DFT results

Formula & Space group & Theory & Energy of formation [eV/atom] \\
\hline
CF₂NY₃ & P2/m & r²SCAN & -2.46 \\